compound	space group	method	remark	result
monoclinic silver cadmium gallium selenide (AgCdGaSe$_3$)	Cm	r2SCAN	-	average volume per atom 26.2 Å³ per atom
LaZn2GaAl	Imm2	PET-OMat-S (machine-learned potential)	-	bulk modulus B 72 GPa
hexagonal SrAg$_2$Sn$_3$ intermetallic	P6/mmm	HSEsol	-	single-crystal elastic constant C33 128.5 GPa; single-crystal elastic constant C44 7.62 GPa; VRH Poisson's ratio 0.354; longitudinal wave velocity of the polycrystalline aggregate 3.422 km s⁻¹; speed of sound (shear waves, polycrystal) 1.625 km s⁻¹; Θ$_D$ (elastic) 185.2 K
trigonal strontium silver selenide (SrAg$_2$Se$_2$)	P-3m1	optB88-vdW	without LO-TO splitting	maximum zone-center phonon frequency (no LO-TO splitting) 159 cm^-1